| Compound | Space group | Method | Remark | Formation energy from the elements [eV/atom] |
|---|---|---|---|---|
| GaAlAsBi | Pmc2<sub>1</sub> | PET-OMAD-S (machine-learned potential) | - | -0.10 |
| NaLa2InTe4 | P2/m | MACE-MPA-0 (machine-learned potential) | - | -1.26 |
| Mn<sub>2</sub>PtB<sub>2</sub> | Cmmm | HSE06 | - | -0.38 |
| TiW2Mo2C5 | P3m1 | LDA | doubtful: it includes the strain energy of another functional's geometry | -0.22 |
| ZrNbN<sub>2</sub> | Pmmn | r²SCAN | - | -1.53 |
| Y<sub>3</sub>CoAl<sub>3</sub>Sn<sub>2</sub> | P-62m | PBEsol | - | -0.67 |
| ZrPd<sub>6</sub>In | P4/mmm | SCAN | doubtful: it includes the strain energy of another functional's geometry | -0.73 |
| Nb8Pd | I4/mmm | PBEsol | - | -0.09 |
| Ba<sub>2</sub>CdF<sub>6</sub> | Immm | MS0 | - | -3.34 |
| BAl<sub>3</sub>SbAs<sub>3</sub> | P3m1 | r²SCAN | - | -0.16 |
| TiGe | P2<sub>1</sub>3 | HSE06 | - | -0.48 |
| BaEu<sub>4</sub>Ca | P4/mmm | SevenNet-0 (machine-learned potential) | - | 0.00 |
| Zn<sub>5</sub>S<sub>4</sub>Te | I-4 | r²SCAN | - | -0.88 |
| Ba<sub>2</sub>La<sub>2</sub>O<sub>2</sub>SeS<sub>2</sub> | C2/m | HSE06 | - | -2.69 |
| Ti<sub>2</sub>PtAl<sub>3</sub> | Cmmm | TM | - | -0.65 |
| Mg6InSn | P-6m2 | optB88-vdW | doubtful: it includes the strain energy of another functional's geometry | -0.04 |
| BiScO<sub>2</sub>S | P4mm | LDA | doubtful: it includes the strain energy of another functional's geometry | -2.29 |
| ScIn<sub>2</sub>BN<sub>4</sub> | C2/m | PBEsol | - | 0.03 |
| Ta<sub>2</sub>W<sub>2</sub>Ti | I4mm | r2SCAN+rVV10 | - | 0.00 |
| Zr<sub>7</sub>Cr | Cmmm | SevenNet-0 (machine-learned potential) | - | 0.09 |
| Cu<sub>2</sub>HgSnTeSe<sub>3</sub> | Cm | optPBE-vdW | - | -0.21 |
| Ti2PtSi2 | P4/mbm | MS-B86bl | - | -0.91 |
| InAl<sub>2</sub>P<sub>2</sub>N | I-4m2 | PET-OMat-S (machine-learned potential) | - | -0.48 |
| TaMo2Cu6Al3 | Cmmm | PBEsol | - | -0.07 |